Fe4MnO8Zn (F-43m, no. 216); r2SCAN+U and HSE06 (remark: signs depend on the cell's orientation); piezoelectric modulus e14: 0.13 C m⁻²